Simulation summary

Calculations on As substituting for Se (site 4 of 4) in a sheet of Ge6SnSe8 (1 in 16) with HISS yield a total spin moment ms of the cell of 1 μ_B and a largest atomic spin magnetic moment of 0.175 μ_B.
With vdW-DF-cx, we obtain for Sb substituting for P in BaFe2P2O8 in R-3 (1 in 8) a total spin moment ms of the cell of 32 μ_B and a largest atomic spin magnetic moment of 3.580 μ_B.
With hybrid DFT (HSE06), we obtain for a neutral missing antimony atom (site 3 of 3) in orthorhombic InAl₃PSb₃ in Pmm2, no. 25 (32-atom host supercell) (remark: doubtful) a total spin moment ms of the cell of 0.500 μ_B and a largest atomic spin magnetic moment of 0.044 μ_B.
With r²SCAN+rVV10, we obtain for a mercury-for-aluminum substitution in trigonal CrAlF₆ in P3̄1c, no. 163 (1 out of 6) a total spin moment ms of the cell of 17 μ_B and a largest atomic spin magnetic moment of 2.384 μ_B.
With rVV10, we obtain for a neutral Ti vacancy in TiAl2Cl8 in C2/c (44-atom cell) a total spin moment ms of the cell of 4 μ_B and a largest atomic spin magnetic moment of 1.311 μ_B.
With DD-RSH-CAM, we obtain for Sn substituting for As in Rb2NaAs in P63/mmc (1 in 8) a total spin moment ms of the cell of 1 μ_B.
Calculations on a tellurium-for-aluminum substitution in C54 RuAl₂ (1 out of 32) with TM yield a total spin moment ms of the cell of 0.983 μ_B and a largest atomic spin magnetic moment of 0.151 μ_B.
Calculations on a tellurium-for-indium substitution in trigonal indium antimonide in P3m1, no. 156 (1 out of 18) with DFT (LDA) (remark: doubtful) yield a total spin moment ms of the cell of 0.242 μ_B and a largest atomic spin magnetic moment of 0.067 μ_B.
Calculations on a phosphorus-for-oxygen substitution (site 2 of 3) in monoclinic Sr₂Sn₃O₈ in C2/m, no. 12 (1 out of 16) with DFT (LDA) yield a total spin moment ms of the cell of 0.998 μ_B and a largest atomic spin magnetic moment of 0.342 μ_B.
Calculations on a selenium-for-gallium substitution (3-fold site) in tetragonal iron trigallide in P4₂/mnm, no. 136 (1 out of 24) with DFT (r2SCAN) (remark: doubtful) yield a total spin moment ms of the cell of 1 μ_B and a largest atomic spin magnetic moment of 0.662 μ_B.
Calculations on a boron-for-silicon substitution in scheelite-type zirconium silicate (1 out of 10) with r²SCAN+D3(BJ) yield a total spin moment ms of the cell of 1 μ_B and a largest atomic spin magnetic moment of 0.155 μ_B.
Calculations on Si substituting for As (site 4 of 4) in Al2PAs in P1 (1 in 8) with DFT-PBEsol (remark: doubtful: it relaxed to a cell whose proportions differ from the given one's by over 8%) yield a total spin moment ms of the cell of 0.556 μ_B and a largest atomic spin magnetic moment of 0.084 μ_B.
With DFT (r2SCAN), we obtain for a sulfur-for-arsenic substitution in orthorhombic Sr₃AsSb in Pmmn, no. 59 (1 out of 6) a total spin moment ms of the cell of 0.999 μ_B and a largest atomic spin magnetic moment of 0.042 μ_B.
With DFT-PBEsol, we obtain for a copper-for-palladium substitution in orthorhombic K₂PdF₃Cl in Amm2, no. 38 (1 out of 4) a total spin moment ms of the cell of 1 μ_B and a largest atomic spin magnetic moment of 0.624 μ_B.
Calculations on a manganese-for-silicon substitution (6-fold site) in benitoite-type BaSi₄O₉ (1 out of 8) with DFT (r2SCAN) yield a total spin moment ms of the cell of 3 μ_B and a largest atomic spin magnetic moment of 2.617 μ_B.
Calculations on a lead-for-silver substitution in monoclinic silver dichromate in C2/m, no. 12 (1 out of 6) with MVS yield a total spin moment ms of the cell of 0.990 μ_B and a largest atomic spin magnetic moment of 0.234 μ_B.
Calculations on a neutral Al vacancy in PuAl2 in Fd-3m (24-atom cell) with TM (remark: doubtful: the cell isn't fully relaxed) yield a total spin moment ms of the cell of 10.67 μ_B and a largest atomic spin magnetic moment of 5.223 μ_B.
With DFT (r2SCAN), we obtain for Sb substituting for Se (site 2 of 2) in Mg2SeTe in Cm (1 in 12) a total spin moment ms of the cell of 1 μ_B and a largest atomic spin magnetic moment of 0.362 μ_B.
Calculations on an antimony-for-tungsten substitution in wolframite-type magnesium tungstate (1 out of 4) with MGGAC yield a total spin moment ms of the cell of 1 μ_B and a largest atomic spin magnetic moment of 0.309 μ_B.
Calculations on P substituting for Se (site 1 of 3) in TiSn4S7Se3 in P3m1 (16.7% P) with r²SCAN+D3(BJ) (remark: doubtful) yield a total spin moment ms of the cell of 0.102 μ_B and a largest atomic spin magnetic moment of 0.035 μ_B.
Calculations on a cobalt-for-titanium substitution in monoclinic titanium trisulfide in P2₁/m, no. 11 (x_Co = 12.5%) with rVV10 (remark: doubtful: the moment doesn't fit the electron count, so bands are partly filled on this k-mesh) yield a total spin moment ms of the cell of 0.889 μ_B and a largest atomic spin magnetic moment of 0.415 μ_B.
With DFT-PBEsol, we obtain for Cl substituting for Br in K2CoF2Br2 in C2/m (12.5% Cl) a total spin moment ms of the cell of 12 μ_B and a largest atomic spin magnetic moment of 2.534 μ_B.
Calculations on an antimony-for-molybdenum substitution (site 2 of 3) in trigonal TaMo₃Se₆Te₂ in P3m1, no. 156 (1 out of 9) with rVV10 (remark: doubtful) yield a total spin moment ms of the cell of 0.788 μ_B.
With PBEsol+SOC, we obtain for an antimony-for-palladium substitution in orthorhombic BaPdCl₄ in Pbcn, no. 60 (1 out of 4) a total spin moment ms of the cell of 1.004 μ_B, a largest atomic spin magnetic moment of 0.586 μ_B and a magnitude of the largest atomic orbital magnetic moment of 0.157 μ_B.
Calculations on an indium-for-germanium substitution in monoclinic zirconium germanate in C2/c, no. 15 (1 out of 4) with DFT (LDA) yield a total spin moment ms of the cell of 1 μ_B and a largest atomic spin magnetic moment of 0.104 μ_B.
With r²SCAN+rVV10, we obtain for Pt substituting for Ni in Rh7Ni2 in P-31m (1 in 6) (remark: doubtful) a total spin moment ms of the cell of 11.56 μ_B.
Calculations on a zinc-for-vanadium substitution in tetragonal MgV₂O₄ in I4₁/amd, no. 141 (1 out of 8) with HSEsol yield a total spin moment ms of the cell of 1 μ_B and a largest atomic spin magnetic moment of 1.832 μ_B.
Calculations on a neutral missing hydrogen atom (next to 1 O) in monoclinic K₂H₆CoP₂O₈ in C2/m, no. 12 (38-atom host supercell) with AM05 yield a total spin moment ms of the cell of 6.999 μ_B and a largest atomic spin magnetic moment of 2.863 μ_B.
With SCAN+rVV10, we obtain for a germanium-for-aluminum substitution (6-fold site) in sillimanite (Al₂SiO₅) in Pnma, no. 62 (1 out of 8) (remark: doubtful) a total spin moment ms of the cell of 1 μ_B and a largest atomic spin magnetic moment of 0.411 μ_B.
With r²SCAN+rVV10, we obtain for an iron-for-manganese substitution in rhombohedral PdBi₂MnO₆ in R3, no. 146 (1 out of 4) (remark: not the ground state; doubtful: the cells may be in different spin or electronic states, so their differences needn't come from the stated change) a total spin moment ms of the cell of 17 μ_B.
With r²SCAN+D3(BJ)-ATM, we obtain for a tellurium-for-bromine substitution (next to 2 Ca) in monoclinic Rb₂CaBr₄ in C2/m, no. 12 (1 out of 20) a total spin moment ms of the cell of 1 μ_B and a largest atomic spin magnetic moment of 0.643 μ_B.
With N12, we obtain for a neutral missing tin atom in orthorhombic Zn₃Sn₂O₇ in Cmc2₁, no. 36 (48-atom host supercell) a total spin moment ms of the cell of 3.998 μ_B and a largest atomic spin magnetic moment of 0.613 μ_B.